DFT results

oxygen vacancy in 10:1:1 amorphous In-Ga-Zn oxide (In:Ga:Zn cation ratio) by DD-PBE0 (remark: a learned potential made the glass; not checked against measurements) => inter-sample standard deviation of the long-range activation barrier for migration from the deepest site, charge state +2 0.23 eV
V_O complex with 2 N replacing 2 neighboring O, near the a-HfO2/a-In3GaZn2O8 interface, depth in a-In3GaZn2O8 = 0.5 Å, relative to interface 1 by hybrid DFT (HSE06) (remark: one site in one model; the glass itself may hold the carrier; involves a charge at which two N have bonded as N2 or its anion; the defect moves or rebonds away from this site; this method missed its lab check) => (+6/+5) charge transition level above the VBM of amorphous In3GaZn2O8 1.67 eV